Calculated properties

r²SCAN predicts that the (Na$_\text{Zn}$ + H$_\text{i}$) complex in zinc blende ZnS (defect charge 0, point group C3v) has a H–S bond length at the defect (64-site supercell, single k-point) of 1.351 Å, a Na–S separation averaged over 3 neighbours of the defect's sodium atom (64-site supercell, single-k-point sampling) of 2.528 Å and a total magnetic moment (spin contribution) of 0 Bohr magnetons.